Computed values

crystal  symmetry  system  functional  remark  result
tetragonal Ca-Y-Zn compound Ca$_2$YZn$_3$  P4/mmm  -  DFT-r2SCAN  -  resistivity from phonons at 300 K (in the basal plane) 25.36 μΩ cm; resistivity from phonons at 300 K (along c) 30.79 μΩ cm; electron-phonon coupling constant λ 0.490; electrons' mean free path at 300 K 5.238 nm
Ti4GeC2Sb  P-6m2  -  DFT-r2SCAN  -  resistivity from phonons at 300 K (in the basal plane) 18.84 μΩ cm; resistivity from phonons at 300 K (along c) 53.12 μΩ cm; electron-phonon coupling constant λ 0.465; electrons' mean free path at 300 K 4.946 nm
tetragonal B2 C1 Ca1 Pt2  I4/mmm  lattice fixed to that of SrPt$_2$B$_2$C  DFT-r2SCAN  -  resistivity from phonons at 300 K (in the basal plane) 24.08 μΩ cm; resistivity from phonons at 300 K (along c) 22.63 μΩ cm; electron-phonon coupling constant λ 0.295; electrons' mean free path at 300 K 14.86 nm
TaTi2C3  P4/nmm  -  DFT-r2SCAN  -  resistivity from phonons at 300 K (in the basal plane) 20.98 μΩ cm; resistivity from phonons at 300 K (along c) 34.32 μΩ cm; electron-phonon coupling constant λ 0.539; electrons' mean free path at 300 K 6.107 nm
tetragonal Y-Nb-Ga compound YNbGa  P4/nmm  -  DFT-r2SCAN  -  resistivity from phonons at 300 K (in the basal plane) 19.31 μΩ cm; resistivity from phonons at 300 K (along c) 118.8 μΩ cm; electron-phonon coupling constant λ 0.296; electrons' mean free path at 300 K 7.704 nm
rhombohedral Ba-Au-Zn compound BaAuZn$_2$  R3m  lattice fixed to that of BaCuZn$_2$  DFT-PBEsol  -  resistivity from phonons at 300 K (in the basal plane) 22.43 μΩ cm; resistivity from phonons at 300 K (along c) 93.33 μΩ cm; electron-phonon coupling constant λ 0.713; electrons' mean free path at 300 K 4.776 nm
BaZn2AlSn  I4mm  -  DFT-r2SCAN  -  resistivity from phonons at 300 K (in the basal plane) 25.05 μΩ cm; resistivity from phonons at 300 K (along c) 32.19 μΩ cm; electron-phonon coupling constant λ 0.491; electrons' mean free path at 300 K 7.485 nm
trigonal tantalum tungsten molybdenum carbide (Ta$_2$WMo$_2$C$_5$)  P3m1  -  DFT-r2SCAN  -  resistivity from phonons at 300 K (in the basal plane) 29.44 μΩ cm; resistivity from phonons at 300 K (along c) 114.5 μΩ cm; electron-phonon coupling constant λ 0.663; electrons' mean free path at 300 K 4.576 nm
tetragonal Mg-Zr-Ti compound MgZr$_2$Ti  P4/mmm  -  DFT-r2SCAN  -  resistivity from phonons at 300 K (in the basal plane) 41.39 μΩ cm; resistivity from phonons at 300 K (along c) 67.67 μΩ cm; electron-phonon coupling constant λ 0.621; electrons' mean free path at 300 K 3.934 nm
tetragonal Rh-Al compound Rh$_5$Al  P4/mmm  -  DFT-PBEsol  -  resistivity from phonons at 300 K (in the basal plane) 10.51 μΩ cm; resistivity from phonons at 300 K (along c) 19.09 μΩ cm; electron-phonon coupling constant λ 0.392; electrons' mean free path at 300 K 5.438 nm
SrPt2ZnIn  I-4m2  -  DFT-r2SCAN  -  resistivity from phonons at 300 K (in the basal plane) 12.39 μΩ cm; resistivity from phonons at 300 K (along c) 11.01 μΩ cm; electron-phonon coupling constant λ 0.343; electrons' mean free path at 300 K 11.59 nm
Ru2AuAl3  P4/mmm  on the lattice of Ru2CuAl3  DFT-r2SCAN  -  resistivity from phonons at 300 K (in the basal plane) 4.732 μΩ cm; resistivity from phonons at 300 K (along c) 6.714 μΩ cm; electrons' mean free path at 300 K 32.13 nm
D019 MoIr$_3$  -  -  DFT-PBEsol  -  resistivity from phonons at 300 K (in the basal plane) 13.73 μΩ cm; resistivity from phonons at 300 K (along c) 13.44 μΩ cm; electron-phonon coupling constant λ 0.368; electrons' mean free path at 300 K 7.765 nm
hexagonal yttrium cobalt boride (YCo$_3$B$_2$)  P6/mmm  -  DFT-r2SCAN  -  resistivity from phonons at 300 K (in the basal plane) 58.81 μΩ cm; resistivity from phonons at 300 K (along c) 6.973 μΩ cm; electron-phonon coupling constant λ 0.323; electrons' mean free path at 300 K 6.696 nm
rhombohedral calcium palladium gallium germanide (CaPdGaGe)  R3m  -  DFT-r2SCAN  -  resistivity from phonons at 300 K (in the basal plane) 27.07 μΩ cm; resistivity from phonons at 300 K (along c) 47.57 μΩ cm; electron-phonon coupling constant λ 0.692; electrons' mean free path at 300 K 4.958 nm
hexagonal As2 Si1 Ti3 Zr3  P-62m  -  DFT-PBEsol  doubtful  resistivity from phonons at 300 K (in the basal plane) 79.25 μΩ cm; resistivity from phonons at 300 K (along c) 76.38 μΩ cm; electron-phonon coupling constant λ 0.201; electrons' mean free path at 300 K 5.979 nm
rhombohedral calcium copper silicide (Ca$_2$Cu$_3$Si)  R-3m  lattice fixed to that of Ca$_2$Ir$_3$Si  DFT-r2SCAN  -  resistivity from phonons at 300 K (in the basal plane) 22.96 μΩ cm; resistivity from phonons at 300 K (along c) 15.34 μΩ cm; electron-phonon coupling constant λ 0.394; electrons' mean free path at 300 K 7.852 nm
BaSrAuGe  R3m  on the lattice of BaSrCuGe  DFT-PBEsol  -  resistivity from phonons at 300 K (in the basal plane) 57.39 μΩ cm; resistivity from phonons at 300 K (along c) 184.8 μΩ cm; electron-phonon coupling constant λ 0.491; electrons' mean free path at 300 K 3.574 nm
NbTiB4  P6/mmm  -  DFT-PBEsol  -  resistivity from phonons at 300 K (in the basal plane) 5.229 μΩ cm; resistivity from phonons at 300 K (along c) 5.475 μΩ cm; electron-phonon coupling constant λ 0.283; electrons' mean free path at 300 K 17.53 nm
hexagonal zirconium nickel phosphide (ZrNiP)  P6$_3$/mmc  -  DFT-PBEsol  -  resistivity from phonons at 300 K (in the basal plane) 41.11 μΩ cm; resistivity from phonons at 300 K (along c) 31.66 μΩ cm; electron-phonon coupling constant λ 0.551; electrons' mean free path at 300 K 3.581 nm
trigonal hafnium niobium vanadium nitride (HfNb$_3$V$_2$N$_6$)  P3m1  -  DFT-r2SCAN  -  resistivity from phonons at 300 K (in the basal plane) 30.86 μΩ cm; resistivity from phonons at 300 K (along c) 69.48 μΩ cm; electron-phonon coupling constant λ 0.266; electrons' mean free path at 300 K 6.986 nm
rhombohedral ordered Hf$_{0.5}$Zr$_{0.5}$Ge  R-3m  lattice fixed to that of HfTiGe$_2$  DFT-r2SCAN  -  resistivity from phonons at 300 K (in the basal plane) 26.75 μΩ cm; resistivity from phonons at 300 K (along c) 22.49 μΩ cm; electron-phonon coupling constant λ 0.184; electrons' mean free path at 300 K 15.09 nm
trigonal C1 V2  P-3m1  -  DFT-PBEsol  -  resistivity from phonons at 300 K (in the basal plane) 29.45 μΩ cm; resistivity from phonons at 300 K (along c) 26.16 μΩ cm; electron-phonon coupling constant λ 0.160; electrons' mean free path at 300 K 9.232 nm
h-ScRuSi  -  -  DFT-r2SCAN  -  resistivity from phonons at 300 K (in the basal plane) 441.7 μΩ cm; resistivity from phonons at 300 K (along c) 38.13 μΩ cm; electron-phonon coupling constant λ 0.373; electrons' mean free path at 300 K 3.723 nm
hexagonal B1 Sb2 Ti6  P-62m  -  DFT-PBEsol  doubtful  resistivity from phonons at 300 K (in the basal plane) 152.4 μΩ cm; resistivity from phonons at 300 K (along c) 24.04 μΩ cm; electron-phonon coupling constant λ 0.198; electrons' mean free path at 300 K 6.492 nm
tetragonal W-Ni-In compound WNi$_6$In  P4/mmm  -  DFT-r2SCAN  -  resistivity from phonons at 300 K (in the basal plane) 44.53 μΩ cm; resistivity from phonons at 300 K (along c) 62.00 μΩ cm; electron-phonon coupling constant λ 0.290; electrons' mean free path at 300 K 4.191 nm
tetragonal Nb-Ni-Zn compound NbNi$_2$Zn  P4/mmm  -  DFT-r2SCAN  -  resistivity from phonons at 300 K (in the basal plane) 12.16 μΩ cm; resistivity from phonons at 300 K (along c) 13.16 μΩ cm; electron-phonon coupling constant λ 0.278; electrons' mean free path at 300 K 8.889 nm
Hf2Nb2N3  I4/mmm  -  DFT-r2SCAN  -  resistivity from phonons at 300 K (in the basal plane) 27.47 μΩ cm; resistivity from phonons at 300 K (along c) 27.06 μΩ cm; electron-phonon coupling constant λ 0.607; electrons' mean free path at 300 K 4.787 nm
tetragonal Ca-Hf-Cu compound CaHfCu$_2$  P4/mmm  -  DFT-r2SCAN  -  resistivity from phonons at 300 K (in the basal plane) 22.05 μΩ cm; resistivity from phonons at 300 K (along c) 80.08 μΩ cm; electron-phonon coupling constant λ 0.408; electrons' mean free path at 300 K 4.857 nm
trigonal C2 N3 Nb2 W3  P3m1  -  DFT-r2SCAN  -  resistivity from phonons at 300 K (in the basal plane) 26.94 μΩ cm; resistivity from phonons at 300 K (along c) 47.81 μΩ cm; electron-phonon coupling constant λ 0.350; electrons' mean free path at 300 K 9.631 nm
TiHfAu  P-3m1  on the lattice of TiNbAu  DFT-PBEsol  doubtful  resistivity from phonons at 300 K (in the basal plane) 119.0 μΩ cm; resistivity from phonons at 300 K (along c) 82.97 μΩ cm; electron-phonon coupling constant λ 0.983; electrons' mean free path at 300 K 1.325 nm
trigonal C3 Hf1 N3 V5  P3m1  -  DFT-r2SCAN  doubtful  resistivity from phonons at 300 K (in the basal plane) 83.53 μΩ cm; resistivity from phonons at 300 K (along c) 204.5 μΩ cm; electron-phonon coupling constant λ 1.404; electrons' mean free path at 300 K 2.409 nm